Al0.9375Ga0.0625P0.75Sb0.25/GaAsP (P content 87.5%) heterostructure grown on GaP(110) / HSE06+SOC / conduction band step from the first layer to the second layer 0.880 eV / valence band step from the second layer to the first layer 0.284 eV / theoretical energy gap of the first layer 0.921 eV / theoretical energy gap of the second layer 2.09 eV
PtSSe/ZrS2 heterobilayer / r2SCAN+rVV10 with HSE06 band edges (remark: this method failed a lab check: barrier for holes) / valence band step from the top layer to the bottom layer -0.903 eV